Computed values

formula  system  functional  remark  decadic logarithm of the uptake rate ratio r(W(110))/r(Si3N4) at 250 °C  decadic logarithm of the uptake rate ratio r(W(110))/r(Si3N4) at 400 °C  decadic logarithm of the uptake rate ratio r(W(110))/r(Si3N4) at 550 °C
bare W(110) vs. amorphous Si3N4 (4.3 nm⁻² NH2, 4.3 nm⁻² NH)  initial uptake of MoOF4 after the inhibitor (dimethylamino)trimethylsilane (100 Pa; a layer with a one-molecule gap in each cell wherever it stays), precursor at 10 Pa  transition-state theory on rev-vdW-DF2//r2SCAN+rVV10 (no better than guessing on published processes)  this method missed its lab check on sticking probabilities; first steps on ideal surfaces, not a film's selectivity; one patch of a glass that a learned potential made; the slab has a lower form; this approach missed its lab check on selectivity; uptake on W(110) may be too high  0.0  0.1  0.2